First-principles data

r²SCAN+rVV10 run on Ru (0001), bare, full inhibitor layer of 1-hexyne (bound by BuCCH → C6H9* + ½ H2), 1.57 nm² slab cell, inhibitor loading 6.3 molecules/nm² finished: diameter of the widest opening once the most weakly held molecule is removed = 1.7 Å, fraction of the surface covered by the molecules' van der Waals spheres = 1, diameter of the widest opening = 0.1 Å, mean height of the molecules' top atoms above the surface = 7.8 Å
r²SCAN+rVV10 run on amorphous SiO2 with 4.1 OH/nm², full inhibitor layer of pyridine (bound by pyridine → pyridine*), 1.45 nm² slab cell, inhibitor loading 2.1 molecules/nm² (remark: one more molecule would fit; one patch of a glass that a learned potential made; the slab has a lower form; this layer may not form) finished: diameter of the widest opening once the most weakly held molecule is removed = 5.7 Å, fraction of the surface covered by the molecules' van der Waals spheres = 0.55, diameter of the widest opening = 5.6 Å, mean height of the molecules' top atoms above the surface = 2.8 Å
r²SCAN+rVV10 run on Mo(110), with half a layer of O in threefold hollows (2×1), full inhibitor layer of (dimethylamino)trimethylsilane (bound by SiMe3(NMe2) → SiC3H9* + C2H6N*), 1.82 nm² cell, 1.1 molecules per nm² (remark: sensitive to the site) finished: diameter of the widest opening once the most weakly held molecule is removed = 8.4 Å, fraction of the surface covered by the molecules' van der Waals spheres = 0.60, diameter of the widest opening = 3.1 Å, mean height of the molecules' top atoms above the surface = 3.8 Å
r²SCAN+rVV10 run on clean TiN (100) facet, full inhibitor layer of pyridine (bound by pyridine → C5H4N* + ½ H2), 1.78 nm² slab cell, inhibitor loading 4.5 molecules/nm² (remark: its electronic state is in doubt) finished: diameter of the widest opening once the most weakly held molecule is removed = 2.1 Å, fraction of the surface covered by the molecules' van der Waals spheres = 0.89, diameter of the widest opening = 1.6 Å, mean height of the molecules' top atoms above the surface = 5.4 Å